First-principles data

PET-OMat, harmonic (on a structure that the potential relaxed and DFT didn't) run on Li7U2N6 (space group Cmmm) finished: lowest Γ-point optical phonon frequency from a machine-learned potential (negative if imaginary) = 92 cm⁻¹, ω_max(Γ) (MLIP, no LO-TO splitting) = 685 cm⁻¹, lowest phonon frequency at cell-doubling wavevectors from a machine-learning potential (negative if imaginary) = 20 cm⁻¹, most negative phonon frequency (MLIP, 0 if no imaginary modes) = 0 cm⁻¹, highest phonon frequency from a machine-learned interatomic potential = 761 cm⁻¹, average vibrational frequency calculated with a machine-learned force field = 332 cm⁻¹
PET-MAD, harmonic (on a structure that the potential relaxed and DFT didn't) run on RbTlNi3S4 (space group Fmm2), element: Ni finished: lowest Γ-point optical phonon frequency from a machine-learned potential (negative if imaginary) = 42 cm⁻¹, ω_max(Γ) (MLIP, no LO-TO splitting) = 376 cm⁻¹, lowest phonon frequency at cell-doubling wavevectors from a machine-learning potential (negative if imaginary) = 12 cm⁻¹, most negative phonon frequency (MLIP, 0 if no imaginary modes) = 0 cm⁻¹, highest phonon frequency from a machine-learned interatomic potential = 376 cm⁻¹, average vibrational frequency calculated with a machine-learned force field = 190 cm⁻¹
PET-MAD, harmonic (on a structure that the potential relaxed and DFT didn't) run on AgF (space group C2/c) finished: lowest Γ-point optical phonon frequency from a machine-learned potential (negative if imaginary) = 52 cm⁻¹, ω_max(Γ) (MLIP, no LO-TO splitting) = 261 cm⁻¹, lowest phonon frequency at cell-doubling wavevectors from a machine-learning potential (negative if imaginary) = 25 cm⁻¹, most negative phonon frequency (MLIP, 0 if no imaginary modes) = 0 cm⁻¹, highest phonon frequency from a machine-learned interatomic potential = 323 cm⁻¹, average vibrational frequency calculated with a machine-learned force field = 143 cm⁻¹
PET-OMat, harmonic (on a structure that the potential relaxed and DFT didn't) run on Ba2Cu4O5Br2 (space group I4/m) finished: lowest Γ-point optical phonon frequency from a machine-learned potential (negative if imaginary) = 57 cm⁻¹, ω_max(Γ) (MLIP, no LO-TO splitting) = 538 cm⁻¹, lowest phonon frequency at cell-doubling wavevectors from a machine-learning potential (negative if imaginary) = 26 cm⁻¹, most negative phonon frequency (MLIP, 0 if no imaginary modes) = 0 cm⁻¹, highest phonon frequency from a machine-learned interatomic potential = 566 cm⁻¹, average vibrational frequency calculated with a machine-learned force field = 215 cm⁻¹